Computed values

compound, symmetry, case, theory, remark, result
"Si–I pair (neutral atoms, isolated)", -, "lowest electronic state found, unrestricted calculation", scalar-relativistic r2SCAN, -, 2M_S at R = 0.6 Å 1; 2M_S at R = 0.7 Å 1; 2M_S at R = 0.8 Å 1; 2M_S at R = 0.9 Å 1; 2M_S at R = 1 Å 1; 2M_S at R = 1.1 Å 1
clean β-Ga2O3(010) slab, -, "Mo atom (in ClMoO2; bonded to 2 O and Cl, and to 2 O of the surface) of the adsorbed product of the step MoO2Cl2 → MoO2Cl* + Cl*, adsorption density 0.73 nm⁻²", r2SCAN on r2SCAN+rVV10 geometries, "the surface is metastable, as it has a lower form; the product may have lower forms; less sure, as electrons probably drifted into a level that the hole pulls down", "Bader charge on Mo in the core-hole state, including the charge of the hole 2.33 e; number of electrons gained by the adsorbate on core-hole formation from Bader analysis, which overestimates the charge transfer 0.76"
Re, P63/mmc, Sn on Re's site at the I2 stacking fault on (0001), r²SCAN, this method missed its lab check; the reference site may not be converged, "change in fault energy per 1% of sites, estimated for a dilute random solid solution 0.8 mJ/m²"
WSi2, I4/mmm, "cleavage on the (001) plane, C11b structure", r²SCAN, this method missed its lab check; leaves out plastic flow and lattice trapping, minimum Griffith mode-I fracture toughness over crack-front directions 1.70 MPa m^0.5; maximum Griffith mode-I fracture toughness over crack-front directions 1.71 MPa m^0.5
1T-HfS2, -, "interstitial As atom (As_{i}), under the most favourable growth conditions for the dopant, Δμ_As = 0 eV relative to the elemental phase", r2SCAN+rVV10 with HSE06 band edges, a lower state may be missing; the guest may have taken a host atom's site; not converged with the cell's size; not checked against measurements, defect formation energy at the valence band maximum (q = +3) -1.41 eV; formation energy with the Fermi level at midgap 1.37 eV
gaseous SiMe3(OMe), -, name: methoxytrimethylsilane, ωB97M-V without VV10//ωB97X-D3(BJ), not checked against measurements, isotropic static electronic polarizability 11.9 Å³
"In-Ga-Zn oxide (amorphous, 4:2:3 metal atomic ratio)", -, "O atom (of a hydroxyl; neighbours Zn at 2.12 Å (which has 4 O), In at 2.22 Å (6 O), In at 2.38 Å (4 O); H at 0.975 Å; 0.98 Å from the defect) at interstitial H (charge -1; as a hydroxyl; nearest metals Zn at 2.7 Å, Ga at 2.7 Å, Zn at 2.7 Å, In at 2.8 Å and In at 3.0 Å)", HSE06 ΔSCF on r2SCAN geometries, "a learned potential made the glass; metals trap two of the electrons, and in HSE06 such forms are almost never as stable as charge +1; includes a lasting rearrangement of the glass; without the cell's charged background, about 0.2 eV higher per unit of positive charge", ΔBE(O 1s) relative to the O mean in the defect-free film 0.73 eV
"a 4-atom Cu cluster on Si(100)-(2×1), with one Cl on each dimer atom", -, unreacted with the surface, rev-vdW-DF2, the same calculation in r2SCAN+rVV10 missed its lab check; an atom lies within the surface; rests on an intact structure that is metastable against reacting with the surface; the flat form isn't level, energy of the heaped or upright form less the flat-lying form -0.15 eV
amorphous gallium-zinc oxide (1:2 Ga:Zn), -, "O atom (bonded to 2 Ga and 1 Zn; 2.71 Å from the defect) at interstitial H (charge -1; as a hydroxyl; nearest metals Ga at 2.4 Å, Zn at 2.5 Å, Zn at 2.5 Å, Zn at 2.6 Å and Zn at 3.0 Å)", HSE06 on r2SCAN geometries, "such values missed their lab check; a learned potential made the glass; it may ionize in a larger cell; metals trap two of the electrons, and in HSE06 such forms are almost never as stable as charge +1", ¹⁷O C_Q 5.27 MHz
ZrO2 in space group Pca2₁ (No. 29), -, "film orientation (011), biaxial strain -2%, domain state: single, tensor axes: 1 = long axis, 3 = P direction from the fluorite reference", LDA, not checked against measurements, C11 448 GPa; C22 425 GPa; C33 381 GPa; C23 147 GPa; C13 150 GPa; C12 196 GPa
amorphous HfF4, -, "reaction HfBr2* + 2 F* → Hf vacancy + HfF2Br2(g) at a top Hf atom (originally bonded to 6 F), 1.39 nm² cell", HSE06-D3(BJ)//r2SCAN+rVV10, not checked against measurements; one site of one small amorphous model, etch product desorption energy 2.75 eV
amorphous HfO2 surface with an OH density of 6.7 nm⁻², -, "reaction [C6H6N]* + HfCl4 → Cl* + [C6H6N]HfCl3 at a full inhibitor layer of aniline (bound by aniline + OH* → C6H6N* + H2O; 4.2 per nm²), supercell area of 1.19 nm²", rev-vdW-DF2//r2SCAN+rVV10, "not checked against measurements; from a constrained structure, not a true saddle; one patch of a glass that a learned potential made", "TS energy relative to separated reactants 0.79 eV; ETS − EIS, with the adsorbed state as initial state (IS) 1.23 eV"